InP (F-43m, no. 216), Cu_In substitutional defect at a 90° Shockley partial with In core, Burgers vector 1/6⟨112⟩, line along ⟨110⟩, glide plane (111), core structure: glide set, with the double-period reconstruction, one defect per 16.7 Å of line by DFT (r2SCAN) => nearest-neighbor distance of Cu at the dislocation core, charge state 0 2.22 Å, Löwdin atomic charge of Cu at the dislocation core (defect charge state 0) 0.70 e, distance r from the core center, most stable site, charge state 0 3.6 Å, excess Voronoi volume of its most stable site in the clean dislocation core, for charge state 0 8.8 %